KBiS2 in P4/mmm, (110) surface, 11.8 Å film / DFT (PBE) (remark: doubtful: it includes the strain energy of another functional's geometry) / surface energy per unit area -0.10 J/m2
In in Im-3m, (110) surface, 15.8 Å film / PET-OMat-S (machine-learned potential) / surface energy per unit area 0.26 J/m2; vs expt.: In (I4/mmm): mean surface energy 0.63 J/m² (generally measured just below the melting point)
HInO₂ in No. 31, (100) slab, 10.0 Å thick film / DFT (PBE) / surface energy per unit area 1.08 J/m2
dinickel boride in No. 140, (101) slab, 8.1 Å thick film / DFT (LDA) (remark: doubtful: it includes the strain energy of another functional's geometry) / surface energy per unit area 2.95 J/m2
ZrPtSn in F-43m, (110) surface, 13.6 Å film / DFT (r2SCAN) / surface energy per unit area 1.91 J/m2
Co₂MoTa₃ in No. 42, (110) slab, 4.2 Å thick film / DFT (r2SCAN) (remark: doubtful: it includes the strain energy of another functional's geometry) / surface energy per unit area 2.97 J/m2
4H-gold, (0001) slab, 7.2 Å thick film / DFT (PBE) / surface energy per unit area 0.93 J/m2; vs expt.: Au (Fm-3m): mean surface energy 1.37 J/m² (in ultra high vacuum or helium)
C40 tantalum digermanide, (0001) slab, 6.7 Å thick film / DFT (r2SCAN) (remark: doubtful: it includes the strain energy of another functional's geometry) / surface energy per unit area 1.90 J/m2
Ag₂ScLi₂ in No. 12, (110) slab, 3.5 Å thick film / DFT (PBEsol) / surface energy per unit area 1.04 J/m2
IrMn₃ in No. 194, (0001) slab, 4.0 Å thick film / DFT (PBE) (remark: doubtful) / surface energy per unit area 2.56 J/m2
lithium nickelate in No. 141, (001) slab, 6.2 Å thick film / DFT (PBE) / surface energy per unit area 1.17 J/m2
half-Heusler PdScSb, (110) slab, 4.4 Å thick film / BLYP (remark: doubtful: it includes the strain energy of another functional's geometry) / surface energy per unit area 0.77 J/m2
Ni₂Co₃Ir in No. 164, (101̄0) slab, 8.8 Å thick film / PET-OMat-S (machine-learned potential) / surface energy per unit area 2.25 J/m2
ZrN in P63/mmc, (10-10) surface, 11.0 Å film / DFT (LDA) (remark: doubtful: it includes the strain energy of another functional's geometry) / surface energy per unit area 2.02 J/m2
Zn₂SSe in No. 186, (101̄0) slab, 6.8 Å thick film / DFT (PBE) / surface energy per unit area 0.39 J/m2
hexagonal close-packed yttrium, (112̄0) slab, 7.2 Å thick film / DFT (PBEsol) / surface energy per unit area 1.09 J/m2